With HSE06, we obtain for a 2D sheet of WPCl a computed VBM–CBM gap of 1.59 eV.
With revPBE, we obtain for trigonal LiAgB<sub>2</sub>Si<sub>2</sub> [P-3m1] (at a pressure of 3 GPa) a computed VBM–CBM gap of 0.00 eV.
Calculations on KCoSe2 [C2/c] with PBEsol (remark: not the ground state) yield an average Co-site bond length (4 nearest neighbors) of 2.260 Å.
Calculations on tetragonal La<sub>2</sub>FeAlO<sub>6</sub> [P4/mmm] (at a pressure of 10 GPa) with PBE yield a volume of 10.7 A^3/atom.
With PET-OMAD-S (machine-learned potential), we obtain for hexagonal Na3Sb [P63/mmc] (-0.75% biaxial strain in the (0001) plane) (remark: without LO-TO splitting) a highest phonon wavenumber at q = 0 (without LO–TO splitting) of 198 cm^-1.
Calculations on monoclinic TiSnPtSe<sub>6</sub> [Cm] with PBE+rVV10L (remark: doubtful: it includes the strain energy of another functional's geometry) yield an E<sub>form</sub> of -0.59 eV/atom.
With r2SCAN, we obtain for orthorhombic TaTi<sub>3</sub>Si<sub>4</sub> [Pmmm] (at a pressure of 3 GPa) a distance from Ta to its farthest first-shell neighbor of 2.871 Å and a volume change of -2.039 %.
With PBE, we obtain for Mg3ZnSe4 [R-3m] a computed lowest direct bandgap of 1.369 eV.